Simulation summary

compound, space group, case, method, remark, result
xenotime yttrium orthophosphate, I41/amd, -, GGA-PBE, -, directionally averaged hole effective mass (harmonic mean) 2.826 m0
BiSbSe2Te, P2/m, "sheet, 1 layer", PBE+D3(BJ), -, directionally averaged hole effective mass (harmonic mean) 0.455 m0
Ge2SSe, P21/m, "sheet, 3 layers", WC, -, directionally averaged hole effective mass (harmonic mean) 0.757 m0
Hf2SnGeSi2N8, Pm, -, GGA-PBEsol, doubtful, directionally averaged hole effective mass (harmonic mean) 1.460 m0
CdZn2SSe2, Cm, -, GGA-PBE, -, directionally averaged hole effective mass (harmonic mean) 0.246 m0; Hill-averaged shear modulus GH 23.80 GPa; VRH Young's modulus 62.57 GPa; ν_VRH 0.315; vL (polycrystal) 4.209 km/s
Rb4B4Se9S3, P1, -, r²SCAN, -, directionally averaged hole effective mass (harmonic mean) 1.242 m0; mixing enthalpy with respect to P21/c RbBSe3 and P21/c RbBS3 1.478 meV/atom
hexagonal gallium(II) sulfide, -, "freestanding sheet, 1-layer-thick film", LDA, -, directionally averaged hole effective mass (harmonic mean) 2.366 m0